We ran r2SCAN+rVV10 on MnTaTe4 (space group P-3m1) and found that its Mn-site μ_spin magnitude (incl. SOC) is 3.58 Bohr magnetons and its net spin moment μ_S from a spin-orbit calculation is 3.27 μB per formula unit.
When Ti5Bi (space group P-62m) is calculated with DFT-r2SCAN, the total DOS at the Fermi energy calculated with SOC is 0.99 per eV per atom.
When BaSrIn (space group I4mm) is calculated with DFT-r2SCAN, the real dielectric function ε_1(633 nm) is -5.6 and the dielectric loss factor ε″ at 633 nm wavelength is 8.5.
We ran r2SCAN+U+rVV10 on InTiVCl6 (space group C2/c) and found that its average volume per atom is 27 Å^3/atom.
We ran r2SCAN+rVV10 on Mn2V3Te8 (space group C2/m) and found that its Mn-site μ_spin magnitude (incl. SOC) is 4.04 Bohr magnetons, its Te-site μ_spin magnitude (incl. SOC) is 0.16 Bohr magnetons and its net spin moment μ_S from a spin-orbit calculation is 13.58 μB per formula unit.
We ran DFT-r2SCAN on CaTiOsO6 (space group C2) and found that its magnetic moment per atom is 0.0 μB per atom.
When V9Fe3Ga4 (space group Pm) is calculated with DFT-r2SCAN, the electronic DOS at the Fermi energy is 0.63 per eV per atom.
When ScPtGaGe (space group Cmc21) is calculated with DFT-r2SCAN, the magnitude of C_Q(Ga) is 16.2 MHz, the highest NQR transition frequency for Ga is 8.64 MHz, the electric field gradient (EFG) V_zz at germanium nuclei is 3.33 ×10²¹ V/m², the EFG asymmetry (Ge) is 0.87, the magnitude of C_Q(Ge) is 15.8 MHz and the highest NQR transition frequency for Ge is 2.46 MHz.
When BaRh2Zn2 (space group I4/mmm) is calculated with DFT-r2SCAN, the Ba 5d PDOS at E_F (states/eV/Ba atom) is 0.28, the Rh 4d PDOS at E_F (states/eV/Rh atom) is 0.43 and the Zn 3d PDOS at E_F (states/eV/Zn atom) is 0.008.
We ran DFT-r2SCAN on Mg3Pt4Sn (space group I4/mmm) and found that its compression modulus is 147 GPa.
When C18H18N4O8S2Zn (space group P-1) is calculated with r2SCAN+rVV10, the mean Bader effective charge Q_B of N is -1.29 e, the mean Bader effective charge Q_B of H is 0.34 e, the mean Bader effective charge Q_B of Zn is 1.39 e, the mean Bader effective charge Q_B of C is 0.40 e, the mean Bader effective charge Q_B of O is -1.27 e and the mean Bader effective charge Q_B of S is 0.31 e.
When CaAg2Al2 (space group P4/nmm) is calculated with DFT-r2SCAN, the ε_2^inter(3 eV) is 5.1 and the ε_2^inter(5 eV) is 4.6.